Simulation summary

Within HSE06, monoclinic Zr6ScGa2P3 in C2/m, no. 12 is found to have a bulk elastic modulus of 98 GPa. tetragonal CaMgScAg3 in I4/mmm, no. 139 was studied in PBEsol, where its bulk elastic modulus equals 62 GPa. Within PBEsol, cubic CdRuNiPb in F-43m, no. 216 is found to have a bulk elastic modulus of 146 GPa. trigonal Hg3Zn5S7Se in P3m1, no. 156 was studied in PET-MAD-S 1.6 (machine-learned potential), where its bulk elastic modulus equals 64 GPa. Sn2GeSe3 in P3m1 was studied in r2SCAN, where its bulk elastic modulus equals 31 GPa. Li2ScTlS2Se2 in P1 was studied in PBEsol, where its bulk elastic modulus equals 34 GPa. orthorhombic AgCuAl in Ama2, no. 40 was studied in PBEsol, where its bulk elastic modulus equals 127 GPa. Within PET-OMat-S (machine-learned potential), KLaIn2Br6 in R3 is found to have a bulk elastic modulus of 11 GPa.